Computed values

Compound & Space group & System & Theory & Remark & Result \\
\hline
MnFe$_3$Ga$_4$ & #146 & - & DFT (r2SCAN) & doubtful: it includes the strain energy of another functional's geometry & formation enthalpy -0.02 eV per atom \\
C10H6O6 & C2/c & at 3 GPa & r²SCAN+D3(BJ) & without LO-TO splitting & highest-frequency Γ mode without LO–TO splitting 3338 1/cm \\
HfTiGe2O8 & Imm2 & +1.5% biaxial strain in the (001) plane & hybrid DFT (HSE06) & - & largest Ge–ligand distance in the first coordination shell 2.046 Å; strain component in the direction normal to (001) -0.928 % \\
Mg4SSe2Te & Ama2 & - & DD-r²SCANH & - & median ħω of optical transitions 7.694 eV \\